Simulation summary

| Formula | Symmetry | Case | Functional | Remark | Result |
|---|---|---|---|---|---|
| Mg₉Zr₃Zn₂Cu₂₂ | P31m | middle pair | SG4 | - | density of states N(E) averaged over approximately EF ± 0.4 eV 0.411 states/eV per atom |
| Hf₃Ti₂N₅ | I4/mmm | - | DFT-r2SCAN | - | density of states N(E) averaged over approximately EF ± 0.4 eV 0.390 states/eV per atom |
| PtPd₃Ni₄Si₈ | Pm | cobalt dopant on a nickel site (CoNi) (10-fold site), 1 in 8 | DFT-HSE06 | - | density of states N(E) averaged over approximately EF ± 0.4 eV 0.203 states/eV per atom |
| SrLa₂Rh₉ | R-3m | neutral rhodium vacancy (VRh) (site 3 of 3), 36-atom cell | r2SCAN+D3(BJ)-ATM+SOC | - | density of states N(E) averaged over approximately EF ± 0.4 eV 0.970 states/eV per atom |
| Y₂Ni₄ZnAs₃ | P-4m2 | - | DFT (LDA) | - | density of states N(E) averaged over approximately EF ± 0.4 eV 0.562 states/eV per atom |
| Ca₂Co₄Ga₅Ge | P1 | far pair | AM05 | - | density of states N(E) averaged over approximately EF ± 0.4 eV 0.648 states/eV per atom |
| Pd2InF8 | C2/m | neutral H interstitial, 33-atom cell | DFT-PBEsol | doubtful: the average over energy may be far from the value at the Fermi level itself, and can even change the other way | density of states N(E) averaged over approximately EF ± 0.4 eV 0.252 states/eV per atom |
| La2Zn5Sn | P21/m | Ca substituting for La (15-fold site), 1 in 8 | optPBE-vdW | - | density of states N(E) averaged over approximately EF ± 0.4 eV 0.499 states/eV per atom |
| MoFeGa | P-62m | neutral molybdenum vacancy (VMo), 27-atom cell | DFT-r2SCAN | - | density of states N(E) averaged over approximately EF ± 0.4 eV 0.663 states/eV per atom; DOS spin polarization near EF -8.97 %; net spin magnetisation per cell 14.17 μ_B; maximum local spin moment 2.365 μ_B |
| Ir5Ge7 | I4mm | neutral Ge vacancy (site 1 of 3), 36-atom cell | DFT-r2SCAN | - | density of states N(E) averaged over approximately EF ± 0.4 eV 0.334 states/eV per atom |
| NiBi₂O₆ | Pnnm | neutral oxygen vacancy (VO) (site 2 of 2), 36-atom cell | DFT-HSE06 | - | density of states N(E) averaged over approximately EF ± 0.4 eV 0.079 states/eV per atom; DOS spin polarization near EF 48.03 %; net spin magnetisation per cell 1.997 μ_B; maximum local spin moment 0.862 μ_B |
| Mg₉AgIn₂ | P4/mmm | - | DFT-HSE06 | - | density of states N(E) averaged over approximately EF ± 0.4 eV 0.363 states/eV per atom |
| Ta₃Mn₇FeAl | P3m1 | neutral aluminum antisite on the tantalum site (AlTa) (next to 3 Al, 3 Fe, 9 Mn and 1 Ta), 36-atom cell | DFT-r2SCAN | - | density of states N(E) averaged over approximately EF ± 0.4 eV 0.902 states/eV per atom; DOS spin polarization near EF 20.66 %; maximum local spin moment 2.299 μ_B |
| Ti₃Ni₂Si₄ | C2/m | cobalt dopant on a nickel site (CoNi), 1 in 8 | optPBE-vdW | - | density of states N(E) averaged over approximately EF ± 0.4 eV 0.587 states/eV per atom |
| Ta₄FeP | P4/mcc | platinum dopant on an iron site (PtFe), 1 in 4 | DFT-HSE06 | - | density of states N(E) averaged over approximately EF ± 0.4 eV 0.487 states/eV per atom |
| Pt₆Ga₈Si | R-3 | neutral gallium vacancy (VGa) (6-fold site), 30-atom cell | r2SCAN+SOC | - | density of states N(E) averaged over approximately EF ± 0.4 eV 0.215 states/eV per atom |